Q: What does GGA-PBEsol give for an isolated Mn adatom on Pd(111)?
A: The distance to the nearest Pd atom (at the easiest hop's saddle) is 2.38 Å, the height above the clean surface's outermost atom (at the easiest hop's saddle) is 1.82 Å, the Bader charge (at the easiest hop's saddle) is 0.71 e and the magnitude of its Hirshfeld spin moment (at the easiest hop's saddle) is 4.49 μB.